DFT results

[harmonic transition-state theory on rev-vdW-DF2] surface reaction CCH2OH(ads) + O(ads) → CCHOH(ads) + OH(ads) on Ru(0001) (remark: this method missed its lab check on barriers): log₁₀(k1/s⁻¹), forward step, per site with θ = 1 for each adsorbed reactant, T = 200 °C = 0.2, log₁₀(k1/s⁻¹), forward step, per site with θ = 1 for each adsorbed reactant, T = 300 °C = 2.5, log₁₀(k1/s⁻¹), forward step, per site with θ = 1 for each adsorbed reactant, T = 400 °C = 4.1, log10 of the reverse rate constant in s⁻¹ at 300 °C, per site at unit coverages = 4.1